Computed values

SrCaMoO₅ (space group P1) was studied in r2SCAN, where its mass density equals 3.892 g/cc, its mean nearest-neighbour (NN) spacing equals 1.975 Å, its lattice parameter a equals 4.516 Å, its unit-cell edge length b equals 5.693 Å, its unit-cell edge length c equals 6.101 Å and its mean distance d_avg of the 5 nearest atoms from the Mo site equals 1.866 Å.
HfNb₃N₂ (space group P4mm) was studied in r2SCAN, where its mass density equals 9.829 g/cc, its mean nearest-neighbour (NN) spacing equals 2.180 Å, its lattice parameter a equals 3.226 Å, its unit-cell edge length c equals 7.875 Å and its average first-shell bond length around the Nb site equals 2.247 Å.
Within r2SCAN, YTaN₂ (space group P3m1) (P3m1 ordered phase, 12% dissimilar pairs) is found to have a mass density of 10.02 g/cc, a mean nearest-neighbour (NN) spacing of 2.274 Å, a lattice parameter a of 3.227 Å and a unit-cell edge length c of 21.91 Å.
Within r2SCAN, Hf₂ZrSiO₈ (space group P4̄2m) is found to have a mass density of 8.043 g/cc, a mean nearest-neighbour (NN) spacing of 1.893 Å, a lattice parameter a of 4.990 Å, a unit-cell edge length c of 5.010 Å and a mean distance d_avg of the 4 nearest atoms from the Si site of 1.673 Å.
V15Fe (space group Cmmm) was studied in r2SCAN, where its mass density equals 6.539 g/cc, its mean nearest-neighbour (NN) spacing equals 2.543 Å, its lattice parameter a equals 5.926 Å, its unit-cell edge length b equals 8.357 Å, its unit-cell edge length c equals 8.410 Å and its mean distance d_avg of the 8 nearest atoms from the Fe site equals 2.536 Å.
Within r2SCAN, Sn₂C₇Si (space group Cm) is found to have a mass density of 5.612 g/cc, a mean nearest-neighbour (NN) spacing of 1.716 Å, a lattice parameter a of 16.42 Å, a unit-cell edge length b of 3.090 Å, a unit-cell edge length c of 4.213 Å and a conventional-cell β of 104.5 deg.
NaZnGa₂ (space group Cmcm) was studied in PBEsol, where its mass density equals 5.180 g/cc, its mean nearest-neighbour (NN) spacing equals 2.660 Å, its lattice parameter a equals 4.324 Å, its unit-cell edge length b equals 9.971 Å, its unit-cell edge length c equals 6.776 Å and its mean distance d_avg of the 17 nearest atoms from the Na site equals 3.252 Å.
Within r2SCAN, AgNi3Cu2 (space group P-3m1) is found to have a mass density of 9.565 g/cc, a mean nearest-neighbour (NN) spacing of 2.513 Å, a lattice parameter a of 5.129 Å, a unit-cell edge length c of 6.264 Å and a mean distance d_avg of the 12 nearest atoms from the Ag site of 2.578 Å.
Within r2SCAN, Ru₂CoAgAl₆ (space group Amm2) is found to have a mass density of 6.414 g/cc, a mean nearest-neighbour (NN) spacing of 2.542 Å, a lattice parameter a of 4.391 Å, a unit-cell edge length b of 4.394 Å, a unit-cell edge length c of 14.24 Å and a mean distance d_avg of the 14 nearest atoms from the Co site of 2.801 Å.
MgSnHfO4 (space group Imma) was studied in r2SCAN, where its mass density equals 6.588 g/cc, its mean nearest-neighbour (NN) spacing equals 2.093 Å, its lattice parameter a equals 6.250 Å, its unit-cell edge length b equals 7.060 Å, its unit-cell edge length c equals 8.808 Å and its mean distance d_avg of the 4 nearest atoms from the Sn site equals 2.302 Å.
TiCu5 (space group F-43m) (+0.5% uniaxial strain along [110]) was studied in r2SCAN, where its mass density equals 8.082 g/cc, its mean nearest-neighbour (NN) spacing equals 2.496 Å, its d_min(Ti–first shell) equals 2.772 Å, its maximum first-shell bond length around titanium equals 2.907 Å and its mean strain normal to the load axis equals -0.147 %.
Within r2SCAN, HfSi₂ (space group P6₂22) is found to have a mass density of 8.116 g/cc, a mean nearest-neighbour (NN) spacing of 2.669 Å, a lattice parameter a of 4.932 Å, a unit-cell edge length c of 6.836 Å and a mean distance d_avg of the 10 nearest atoms from the Hf site of 2.791 Å. As measured, HfSi2 (Cmcm) has a density of 8.04 g/cm³.
MgCdZn4S6 (space group P3m1) was studied in PBEsol, where its mass density equals 3.957 g/cc, its mean nearest-neighbour (NN) spacing equals 2.345 Å, its lattice parameter a equals 3.866 Å, its unit-cell edge length c equals 19.15 Å and its mean distance d_avg of the 4 nearest atoms from the S site equals 2.378 Å.
Within r2SCAN, Cu₄Rh (space group I4/m) is found to have a mass density of 9.845 g/cc, a mean nearest-neighbour (NN) spacing of 2.525 Å, a lattice parameter a of 5.717 Å, a unit-cell edge length c of 3.686 Å and a mean distance d_avg of the 12 nearest atoms from the Cu site of 2.572 Å.
Fr₂TiH₆ (space group P3̄m1) was studied in HSE06, where its mass density equals 4.533 g/cc, its mean nearest-neighbour (NN) spacing equals 2.137 Å, its lattice parameter a equals 6.367 Å, its unit-cell edge length c equals 5.216 Å and its mean distance d_avg of the 6 nearest atoms from the Ti site equals 1.820 Å.
Ti₃Mg₅ (space group Pmmm) was studied in PBEsol, where its mass density equals 2.837 g/cc, its mean nearest-neighbour (NN) spacing equals 2.882 Å, its lattice parameter a equals 4.019 Å, its unit-cell edge length b equals 4.538 Å, its unit-cell edge length c equals 8.507 Å and its mean distance d_avg of the 12 nearest atoms from the Mg site equals 3.034 Å.